transition state of the aqueous hydrolytic cleavage of Ta-O in TaO(OH)2-OTaO(OH)2 (Ta2O5 model cluster), 2 further explicit waters, in pure water, hydrolysis; at this point: Ta-O breaks by ωB97M-V/SMD//B3LYP-D4 → Ta-O WBO (bond to leaving group) 0.06, IAO-derived charge of the tantalum center 2.01 e, IAO-derived partial atomic charge on the O being displaced -0.81 e